First-principles data

CuS/6H-SiC(000-1) interface | r2SCAN with HSE06 band edges (remark: this method failed its lab check) | E<sub>c</sub> − E<sub>F</sub> at the interface: 2.08 eV | E<sub>F</sub> − E<sub>v</sub> at the interface: 0.82 eV
rhombohedral Ti<sub>5</sub>Al<sub>2</sub>C<sub>3</sub>(0001)/cubic NbC(100) | r2SCAN+rVV10 | ideal work of separation (W<sub>sep</sub>): 3.75 J/m^2 | minimum atom–atom distance between film and substrate: 2.23 Å | contact potential difference Φ(film) − Φ(substrate): 1.05 eV
MgCu2-type YNi<sub>2</sub>(111)/tetragonal SrGa<sub>4</sub>(112) | r2SCAN+rVV10 | ideal work of separation (W<sub>sep</sub>): 2.46 J/m^2 | minimum atom–atom distance between film and substrate: 2.35 Å | contact potential difference Φ(film) − Φ(substrate): -0.18 eV
cubic CsBr(110) deposited on cubic InP(110) | r2SCAN+rVV10 with HSE06 band edges | valence band offset of the film with respect to the substrate: -2.15 eV | conduction band offset of the film with respect to the substrate: 2.03 eV
interface of MgS<sub>0.9375</sub>Te<sub>0.0625</sub> with ZnSe, (001) orientation, at the in-plane lattice constant of GaAs | HSE06 + SOC | conduction band offset of the second layer with respect to the first layer: -0.492 eV | valence band offset of the first layer with respect to the second layer: -0.821 eV | calculated band gap of the first layer: 3.631 eV | calculated band gap of the second layer: 2.318 eV
cubic YZn(111)/rhombohedral TlBiTe<sub>2</sub>(0001) | r2SCAN+rVV10 (remark: this method failed a lab check: work of separation) | ideal work of separation (W<sub>sep</sub>): 1.75 J/m^2
orthorhombic Pd<sub>2</sub>B(101) on top of tetragonal RbAgO(101) | r2SCAN+rVV10 with HSE06 band edges (remark: this method failed a lab check: a barrier's change between two metals on one substrate) | E<sub>c</sub> − E<sub>F</sub> at the interface: 1.58 eV | E<sub>F</sub> − E<sub>v</sub> at the interface: 1.30 eV
crystalline Rh in contact with amorphous HfO<sub>2</sub>, with 7 O/nm² at the interface | r2SCAN (remark: a learned potential made the glass; this method failed its lab check) | Φ<sub>m</sub>,eff: 5.847 eV